With rev-vdW-DF2, we obtain for SiH₂Cl₂ adsorbed on the clean RuAl(110) surface (1.00 intact molecules per nm²) (remark: the same calculation in r2SCAN+rVV10 missed its lab check; at best metastable, as a reacted form is lower in r2SCAN+rVV10) an adsorption energy E_ads (negative = exothermic) of -0.76 eV. Calculations on HexSH adsorbed on bare Ru(0001) (0.99 intact molecules per nm²) with vdW-DF2 (remark: the same calculation in r2SCAN+rVV10 missed its lab check; at best metastable, as a reacted form is lower in r2SCAN+rVV10) yield an adsorption energy E_ads (negative = exothermic) of -1.19 eV. With rev-vdW-DF2, we obtain for iPr-dad adsorbed on Ni-terminated δ-Ni2Si(100) (axes b < a < c) (iPr-dad: 1,4-diisopropyl-1,4-diazabutadiene) (remark: this method missed its lab check) an E_ads (negative if bound) of -2.68 eV and a formation energy taking CH₄(g), NH₃(g) and H₂(g) as reference states of 5.61 eV. With r²SCAN+rVV10, we obtain for NH on H-terminated Si₀.₅Ge₀.₅(100)-(2×1), with one H per dimer atom (0.82 intact molecules per nm²) (remark: not checked against measurements; one random arrangement of the alloy; at best metastable, as a reacted form is lower in r2SCAN+rVV10; a bond of the surface opens) an adsorption energy E_ads (negative = exothermic) of -2.72 eV. With HSE06-D3//r²SCAN+rVV10, we obtain for NO adsorbed on 4H-SiC(0001), with one OH on each top Si atom (coverage 1.02 per nm², intact) (remark: not checked against measurements; an idealized termination) an adsorption energy E_ads (negative = exothermic) of -0.13 eV. With vdW-DF2, we obtain for C₂H₆ adsorbed on W(110)-(2×1)-O with 0.5 ML O in threefold hollows (0.88 intact molecules per nm²) (remark: not checked against measurements) an adsorption energy E_ads (negative = exothermic) of -0.24 eV. Calculations on AlH(CH₃)F adsorbate on Al₃Ta(110), Al-terminated with r²SCAN+rVV10//rev-vdW-DF2 (remark: the same calculation in rev-vdW-DF2 missed its lab check) yield an E_ads (negative if bound) of -2.32 eV and an E_f (vs. Al(s), CH₄(g), HF(g), H₂(g)) of -2.49 eV. With RPBE-D3//r²SCAN+rVV10, we obtain for HfCp2Cl2 adsorbed on hydroxylated anatase TiO2(001), with 4.7 terminal OH per nm² (0.78 intact molecules per nm²) (remark: not checked against measurements; the real surface's reconstruction is left out) an adsorption energy E_ads (negative = exothermic) of -1.00 eV. With RPBE//rev-vdW-DF2, we obtain for the AlH₂I adsorbate on the Al/Co-terminated CoAl(110) facet (remark: the same calculation in rev-vdW-DF2 missed its lab check; some starts fell apart, so it may be short-lived) an E_ads (negative if bound) of -2.99 eV and a formation energy, ΔE_form, using solid Al, HI gas and H₂ gas as references of -3.10 eV. With rev-vdW-DF2//r²SCAN+rVV10, we obtain for the Cl₂ adsorption complex on OH-covered amorphous Al₂O₃, with 7.2 OH groups/nm² (0.90 intact molecules per nm²) (remark: not checked against measurements; one small patch, and a learned potential made the glass; the surface is metastable, as it has a lower form) an adsorption energy E_ads (negative = exothermic) of -0.62 eV. Calculations on AlMe2Cl on clean Re(0001) (0.95 intact molecules per nm²) with r²SCAN+rVV10 (remark: this method missed its lab check; counts from the monomer, though the vapour can be largely dimers; at best metastable, as a reacted form is lower in r2SCAN+rVV10) yield an adsorption energy E_ads (negative = exothermic) of -2.24 eV. Calculations on the CH₃F adsorbate on the Al/Rh-terminated RhAl(110) facet with rev-vdW-DF2 (remark: this method missed its lab check) yield an E_ads (negative if bound) of -0.25 eV and a formation energy taking CH₄(g), HF(g) and H₂(g) as reference states of 0.86 eV. With rev-vdW-DF2, we obtain for the AlH₂(Me-amd) fragment at the Al/Sc-terminated Al₃Sc (111) surface (Me-amd: N,N'-dimethylacetamidinate) (remark: this method missed its lab check; some starts fell apart, so it may be short-lived) an E_ads (negative if bound) of -1.47 eV and an E_f (vs. Al(s), CH₄(g), NH₃(g), H₂(g)) of 2.63 eV. With ωB97M-V//r²SCAN+rVV10, we obtain for SO₂ adsorbed on hydroxylated m-HfO₂(1̄11), 2.3 terminal + 2.3 bridging OH nm⁻² (0.76 intact molecules per nm²) (remark: not checked against measurements) an adsorption energy E_ads (negative = exothermic) of -1.75 eV. Calculations on cyclopentadiene adsorbed on Al/Ni-terminated NiAl(110) with rev-vdW-DF2 (remark: this method missed its lab check) yield an E_ads (negative if bound) of -0.67 eV and a formation energy referenced to gas-phase CH₄ and H₂ of 5.33 eV. Calculations on hexafluorobutadiene adsorbed on β-Si3N4(0001) with 6.0 F and 6.0 NH per nm² (0.67 intact molecules per nm²) with r²SCAN+rVV10 (remark: not checked against measurements) yield an adsorption energy E_ads (negative = exothermic) of -0.52 eV. With HSE06-D3//r²SCAN+rVV10, we obtain for XeF₂ on Si(100)-(2×1) with each dimer atom capped by a single Cl (0.85 intact molecules per nm²) (remark: not checked against measurements; at best metastable, as a reacted form is lower in r2SCAN+rVV10) an adsorption energy E_ads (negative = exothermic) of -0.22 eV. With rev-vdW-DF2, we obtain for a cyclo[CH₂CH₂CH₂CHCH] adsorbate on IrSi(011) with Si termination (axes b < a < c) (remark: this method missed its lab check) an E_ads (negative if bound) of -1.23 eV and a formation energy referenced to gas-phase CH₄ and H₂ of 3.58 eV. With RPBE-D3//r²SCAN+rVV10, we obtain for HfCp(NMe2)3 adsorbed on bare Cu2O(111) (coverage 0.81 per nm², intact) (remark: not checked against measurements; partly dissociated, with a bond stretched by over 18%; distant slab atoms move, so it may depend on the cell's size; the surface is metastable, as it has a lower form) an adsorption energy E_ads (negative = exothermic) of -3.38 eV. Calculations on Ti(NMe2)4 adsorbed on bare bixbyite Y2O3(111) (0.52 intact molecules per nm²) with HSE06-D3//r²SCAN+rVV10 (remark: not checked against measurements) yield an adsorption energy E_ads (negative = exothermic) of -2.99 eV. With RPBE-D3//r²SCAN+rVV10, we obtain for AlMe3 adsorbed on bare α-quartz SiO2(0001), closed by siloxane bridges (coverage 0.70 per nm², intact) (remark: not checked against measurements; counts from the monomer, though the vapour can be largely dimers) an adsorption energy E_ads (negative = exothermic) of -0.45 eV. Calculations on RuCpEt(CO)2 adsorbed on Mo(110), with half a layer of O in threefold hollows (2×1) (0.89 intact molecules per nm²) with r²SCAN+rVV10 (remark: not checked against measurements) yield an adsorption energy E_ads (negative = exothermic) of -1.51 eV. Calculations on CH₂CCH₂(ads) on Ir(211) with RPBE//rev-vdW-DF2 (remark: the same calculation in rev-vdW-DF2 missed its lab check) yield an E_ads (negative if bound) of -2.08 eV and a formation energy referenced to gas-phase CH₄ and H₂ of 2.76 eV. Calculations on MoOBr₄ adsorbate on Mo₃Si(110), Si-terminated with r²SCAN+rVV10//rev-vdW-DF2 (remark: the same calculation in rev-vdW-DF2 missed its lab check) yield an E_ads (negative if bound) of -4.00 eV and an E_f (vs. Mo(s), HBr(g), H₂O(g), H₂(g)) of -4.96 eV. Calculations on RhCp(CO)2 adsorbed on Rh(111) precovered with 5.7 NH per nm² (surface cell area 1.57 nm²) with rev-vdW-DF2 (remark: this method missed its lab check on clean surfaces) yield an E_ads (negative if bound) of -2.45 eV. Calculations on SiH4 adsorbed on TiN(111), with a full layer of F in the places of the next N (coverage 1.08 per nm², intact) with rev-vdW-DF2 (remark: not checked against measurements; an idealized termination) yield an adsorption energy E_ads (negative = exothermic) of -0.17 eV. With HSE06-D3//r²SCAN+rVV10, we obtain for B₂H₆ on Ge(100)-(2×1) with each dimer atom capped by a single H (0.78 intact molecules per nm²) (remark: not checked against measurements) an adsorption energy E_ads (negative = exothermic) of -0.28 eV. Calculations on AlH(N(CH3)2)2 adsorbed on Al-terminated γ-TiAl(110) with r²SCAN+rVV10//rev-vdW-DF2 (remark: the same calculation in rev-vdW-DF2 missed its lab check; the slab's lower magnetic state isn't used) yield an E_ads (negative if bound) of -3.15 eV and an E_f (vs. Al(s), CH₄(g), NH₃(g), H₂(g)) of 1.07 eV. With rev-vdW-DF2//r²SCAN+rVV10, we obtain for GaEt3 adsorbed on bare InP(110) (0.68 intact molecules per nm²) (remark: the same calculation in r2SCAN+rVV10 missed its lab check) an adsorption energy E_ads (negative = exothermic) of -1.27 eV. Calculations on CO/freestanding 1L-MoS₂ with V_S in the top S plane at a concentration of 1 per 16 sites of that plane (0.72 intact molecules per nm²) with HSE06-D3//r²SCAN+rVV10 (remark: not checked against measurements; not fully relaxed) yield an adsorption energy E_ads (negative = exothermic) of -1.19 eV. With rev-vdW-DF2//r²SCAN+rVV10, we obtain for C₂H₆ adsorbed on the clean GaN(101̄0) surface (1.01 intact molecules per nm²) (remark: not checked against measurements) an adsorption energy E_ads (negative = exothermic) of -0.31 eV. Calculations on EtSH adsorbed on hydroxylated monoclinic ZrO2(-111), with 4.5 bridging OH per nm² (0.75 intact molecules per nm²) with HSE06-D3//r²SCAN+rVV10 (remark: not checked against measurements; at best metastable, as a reacted form is lower in r2SCAN+rVV10) yield an adsorption energy E_ads (negative = exothermic) of -1.05 eV.